According to MACE-MPA-0 (machine-learned potential), Cd5ZnS3Te3 [Cm] has an atomic volume of 29.9 Å3/atom.